{"compound": "cubic Ir", "space_group": "Fm-3m", "system": "oxygen-sulfur complex with each atom occupying its own iridium vacancy in an off-centre position, 108-site cell, pair separation 2.11 Å (lattice sites 2.72 Å apart), no host neighbours in common, CN(O–Ir) = 2, CN(S–Ir) = 4", "method": "DFT-r2SCAN", "change in total relaxation volume on association of the two defects [Å3]": -0.2, "largest displacement among the host lattice atoms [Å]": 0.13, "O Bader charge [e]": -0.77, "shortest oxygen-iridium distance [Å]": 1.94, "displacement of O from the ideal lattice site [Å]": 1.32, "S Bader charge [e]": -0.04}
{"compound": "pristine Ru(0001)", "system": "one impact of a neutral 75 eV Ar atom, normal impact on a slab at 0 K, aimed 0.1 Å off center in the widest gap between top atoms, with top Ru atoms 1.46 and 1.58 Å off the incident axis, signed depth from the topmost host atom, negative outward", "method": "r2SCAN molecular dynamics", "remark": "one trajectory, not a mean", "ΔPE at 0.7 fs [eV]": -0.03, "ΔPE at 4.1 fs [eV]": 0.01, "ΔPE at 7.5 fs [eV]": 0.35, "ΔPE at 10.9 fs [eV]": 1.78, "ΔPE at 14.4 fs [eV]": 6.75, "ΔPE at 18.2 fs [eV]": 20.63}
{"compound": "gas-phase conversion of SiBr4 to SiHCl2SiBr3 via silylation by SiH2Cl2 with release of HBr", "method": "ωB97M-V//ωB97X-D3(BJ)", "remark": "not checked against measurements", "H(TS) − H(separated reactants) at 298 K on the singlet (S = 0) surface [kJ mol⁻¹]": 267.3}
{"compound": "V_O with added N near the a-SiO2/a-InGaZnO4 interface", "system": "2.2 Å from interface 2 on the amorphous InGaZnO4 side", "method": "DFT-r2SCAN", "remark": "one site in one model; the defect moves or rebonds away from this site; an unsure charge correction; a lower structure may be missing; includes a wider rearrangement of the stack; not checked against measurements", "binding energy E_b referenced to an isolated N atom, positive for a bound state, with the defect charge unchanged at +2 [eV]": 2.37}
{"compound": "diamond cubic Si", "space_group": "Fd-3m", "system": "complex of a C interstitial and a substitutional Bi impurity (C_i–Bi_Si), net spin moment: 0 μB for charge +1, 1 μB for charge 0, metastable defect configuration for charge 0", "method": "DD-r2SCAN", "mass-weighted structural difference ΔQ = (Σ m_i ΔR_i²)^½ between charge states +1 and 0 [amu^½ Å]": 1.65, "largest single-atom relaxation between charge states +1 and 0 [Å]": 0.25}
{"compound": "h-BN", "space_group": "P63/mmc", "system": "B on N's site next to interstitial H, at the measured lattice, charge 0, spin 1/2, about Cs symmetry", "method": "DD-PBE0 on HSE06 geometries", "summed spin population Σρ(B) [electrons]": 0.74, "summed spin population Σρ(H) [electrons]": 0.08, "summed spin population Σρ(N) [electrons]": 0.18}
{"compound": "(01-12) facet of InF3", "system": "ligand transfer F* + Ga(NMe2)3 → NMe2* + GaF(NMe2)2, which hands NMe2 to a top In atom (originally bonded to 6 F), surface area of 1.17 nm² per cell", "method": "r2SCAN+rVV10", "remark": "this method missed its lab check on barriers; a higher saddle may lie on the way; a lower path may exist; the saddle may be that of another motion", "ΔE‡ relative to the adsorbed state [eV]": 1.65, "transition-state energy vs. reactants at infinite separation [eV]": -1.40}
{"compound": "C-type Y2O3", "system": "Sn-on-Y substitution (Sn_Y), Y site in a shell of 6 O, mean radius 2.28 Å, charge states -2 and -3 with net moments of 1 μB and 0 μB respectively", "method": "DFT-r2SCAN", "remark": "one charge is never the lowest (negative U)", "mass-weighted structural difference ΔQ = (Σ m_i ΔR_i²)^½ between charge states -2 and -3 [amu^½ Å]": 2.27, "largest single-atom relaxation between charge states -2 and -3 [Å]": 0.18}
{"compound": "normal Si–Si bond plus one extra F atom near the interface of SiO2 with Si0.5Ge0.5(001) pseudomorphically strained to Si", "system": "in the Si0.5Ge0.5, 1.6 Å away from interface 1", "method": "TASK", "remark": "one site in one model; a metastable level in HSE06; the passivant doesn't stay bonded at the defect; its depth differs with its charge; the same calculation in HSE06 missed its lab check", "E_t − E_v (+1/0), Si0.5Ge0.5 [eV]": 0.03, "E_t − E_v (0/-1), Si0.5Ge0.5 [eV]": 0.12}
{"compound": "Si vacancy near the Si2N2O/Si(001) interface", "system": "3.5 Å into the Si from interface 1, at a site bonded to 4 Si", "method": "TASK", "remark": "one site in one model; one charge is only metastable; the same calculation in HSE06 missed its lab check", "energy of the -2/-3 charge transition level above the valence-band maximum of silicon [eV]": 1.38}
{"compound": "orthorhombic PtSi", "space_group": "Pnma", "system": "MnP-type, b < a < c, uniaxial tension along [010], all other stress components relaxed", "method": "DFT-r2SCAN", "remark": "in r2SCAN the structure is unstable, or nearly so, even before it's strained", "bond distance r_Pt–Si (bond with the largest elongation, ε_tensile = 12.5%) [Å]": 2.839, "bond distance r_Pt–Si (bond with the largest elongation, ε_tensile = 15%) [Å]": 2.902, "bond distance r_Pt–Si (bond with the largest elongation, ε_tensile = 16.2%) [Å]": 2.936, "bond distance r_Pt–Si (bond with the largest elongation, ε_tensile = 17.5%) [Å]": 2.996}
{"compound": "am-In2O3", "system": "O atom (bonded to 3 In; 3.68 Å from the defect) at interstitial H (charge -1; as a hydroxyl; nearest metals In at 2.5 Å, In at 2.7 Å, In at 2.9 Å, In at 2.9 Å and In at 3.1 Å)", "method": "HSE06 on r2SCAN geometries", "remark": "such values missed their lab check; a learned potential made the glass; the structure isn't a minimum in HSE06; it may ionize in a larger cell; metals trap two of the electrons, and in HSE06 such forms are almost never as stable as charge +1", "C_Q(¹⁷O) [MHz]": 5.78}
{"compound": "amorphous In-Ga-Zn oxide (In:Ga:Zn = 1:3:2)", "system": "O atom (neighbours Ga at 1.86 Å (which has 4 O), Ga at 1.90 Å (4 O), Zn at 2.08 Å (5 O); 2.82 Å from the defect) at an O vacancy holding one H (charge +1; as H on metal; the missing O was bonded to 2 Ga and 1 Zn; nearest metals Ga at 1.8 Å, Zn at 2.0 Å, Ga at 2.8 Å, Zn at 3.3 Å and Ga at 3.5 Å)", "method": "LAK ΔSCF on r2SCAN geometries", "remark": "not checked against measurements; a learned potential made the glass; includes a lasting rearrangement of the glass; without the cell's charged background, about 0.2 eV higher per unit of positive charge", "ΔBE(O 1s) relative to the O mean in the defect-free film [eV]": 0.07}
{"compound": "antimony adatom on tantalum (100)", "method": "r2SCAN+rVV10", "nearest-neighbour distance to Ta at the preferred adsorption site [Å]": 2.86, "height h at the preferred adsorption site, above the top atom of the clean surface [Å]": 1.63, "Bader charge at the preferred adsorption site [e]": -1.01, "size of the adatom's Hirshfeld spin moment at its lowest-energy binding site [Bohr magnetons]": 0.00}
{"compound": "amorphous In-Ga mixed oxide with a molar In-to-Ga ratio of 2:1", "system": "O atom (bonded to 3 In; 2.64 Å from the defect) at an O vacancy holding one H (charge -1; as H on metal; the missing O was bonded to 3 In and 1 Ga; nearest metals In at 1.9 Å, Ga at 2.1 Å, In at 2.1 Å, In at 2.6 Å and In at 3.3 Å)", "method": "DFT-r2SCAN", "remark": "not checked against measurements; a learned potential made the glass; the structure isn't a minimum in HSE06; it may ionize in a larger cell; metals trap two of the electrons, and in HSE06 such forms are almost never as stable as charge +1; without the cell's charged background, about 0.2 eV higher per unit of positive charge; with the core hole its sign may differ", "initial-state contribution to the O 1s binding energy shift from the average over O atoms in the defect-free film [eV]": -0.02, "initial-state contribution to the O 1s binding energy shift, referenced to the same atom with no defect present [eV]": -0.13}
{"compound": "(001)-oriented BaTiO3/BaSnO3 perovskite superlattice", "system": "alternating 3 and 1 cation planes, zero stress", "method": "r2SCAN+rVV10", "remark": "not checked against measurements", "energy of formation from the perovskites, 0.75 BaTiO3 + 0.25 BaSnO3 [meV per formula unit]": 6.1}
{"compound": "loss of CH3 from adsorbed Al(CH3)3, giving Al(CH3)2* and CH3*, on Al-terminated RuAl(100) already carrying 1.9 PF3 per nm²", "system": "in-plane cell area 1.07 nm²", "method": "optB88-vdW//rev-vdW-DF2", "remark": "the same calculation in rev-vdW-DF2 missed its lab check on clean surfaces' barriers", "activation barrier for the back reaction starting from separately adsorbed products [eV]": 0.40, "transition-state energy referenced to the vapor-phase reactant [eV]": -1.06, "coverage-induced shift of the transition-state energy from its clean-surface value, both relative to the gas phase [eV]": -0.49}
{"compound": "amorphous InGaZnO4 of low density (5.53 g/cm³)", "system": "In atom (bonded to 5 O; to 6 O without the defect; 2.65 Å from the defect) at an O vacancy with one H 2.7 Å away (charge -1; as H on metal; the missing O was bonded to 1 Ga and 2 Zn; the metals nearest to the vacant site are Ga at 1.4 Å, Zn at 1.8 Å, Ga at 2.9 Å, Zn at 3.4 Å and Ga at 3.7 Å)", "method": "DFT-r2SCAN", "remark": "not checked against measurements; a learned potential made the glass; metals trap two of the electrons, and in HSE06 such forms are almost never as stable as charge +1; without the cell's charged background, about 0.2 eV higher per unit of positive charge; with the core hole its sign may differ", "initial-state contribution to the In 1s binding energy shift from the average over In atoms in the defect-free film [eV]": 0.16, "initial-state contribution to the In 1s binding energy shift, referenced to the same atom with no defect present [eV]": -0.31}
{"compound": "4H-SiC", "space_group": "P63mc", "system": "complex of a Cl-on-C substitution and an As-on-Si substitution (Cl_C–As_Si), on the hexagonal C and hexagonal Si sites, magnetic moment 0 μB in the +2 charge state and 1 μB in the +1 state, metastable configuration at charge +2", "method": "HISS", "remark": "depends on the cell's size; from an extrapolated curve; such barriers missed their lab check, and real ones can be far lower", "classical h⁺ capture barrier (CCD curve crossing, q_initial = +1) [eV]": 1.60}
{"compound": "bare rutile GeO2(110)", "system": "ordered monolayer of the thiol C8H18S (R-SH → RS* + H*, R = octyl, H* on a surface anion), molecular coverage 3.74 nm⁻², 2 per periodic cell", "method": "optB88-vdW on rev-vdW-DF2 geometries", "remark": "this kind of calculation missed its lab check; sensitive to the slab's thickness; such changes were mostly too negative", "coating-induced work function change Δφ from the vacuum level shift under flat-band conditions [eV]": -1.83}
{"compound": "cubic AlSb", "space_group": "F-43m", "system": "Cd_Al at the Sb core of the 90° Shockley partial dislocation, Burgers vector 1/6⟨112⟩, line along ⟨110⟩, glide plane (111), core structure: glide set, with the double-period reconstruction, one defect per 17.5 Å of line", "method": "dielectric-dependent r2SCAN hybrid on r2SCAN geometries", "remark": "the same calculation in r2SCAN missed its lab check in Si; includes the potential of a charged line, which depends on the cell", "segregation energy to the dislocation for charge state -1, sign chosen so that positive means attraction [eV]": 0.65}
{"compound": "hydroxylated anatase TiO2(001) surface (4.7 terminal OH/nm²)", "system": "O atom (bonded to H and O; donating an H bond to O) of intact adsorbed H2O2, adsorbed at an areal density of 0.78/nm²", "method": "PBEsol ΔSCF on r2SCAN+rVV10 geometries", "remark": "the real surface's full reconstruction is left out; less sure, as electrons probably drifted into a level that the hole pulls down", "E_B(O 1s) (adsorbate-free surface E_vac = 0, calibrated to one experimental line) [eV]": 539.23, "oxygen 1s core-electron binding energy shift (ΔCEBE) from the same level in the substrate [eV]": 3.54}
{"compound": "the aqueous oxidation of the Ge-Ge bond of GeH(GeH3)2-GeH3 (a cluster model of germanium) by H2O2 with F⁻", "system": "3 further explicit waters, etchant at 1 mol/L, its parts already together, one-step oxidation", "method": "r2SCAN-D4/SMD//B3LYP-D4", "remark": "this method missed its lab check; the change with temperature is unreliable; ωB97M-V's barriers for Ge and SiGe are far above those from measured etch rates", "log10 of the pseudo-first-order Eyring rate constant per bond in s⁻¹ at 80 °C and 1 mol/L preassociated etchant": -6.8}
{"compound": "OH-terminated amorphous SiO2 (4.1 OH nm⁻²)", "system": "C atom (in C16H41HfN4; bonded to 2 H, N and C; C-N 1.49 Å, C-C 1.51 Å; one of 3 alike) of reacted Hf(NEt2)4 (turned into C16H41HfN4 (with H from the slab, on O)), adsorbed at an areal density of 0.34/nm²", "method": "HSE06 ΔSCF on r2SCAN+rVV10 geometries", "remark": "not checked against measurements; one small patch, and a learned potential made the glass; the surface is metastable, as it has a lower form; other products may be lower", "core-level C 1s binding-energy shift (relative to C bonded to 2 H, N and C in gaseous Hf(NEt2)4, a mean over 8 such atoms) [eV]": 0.84}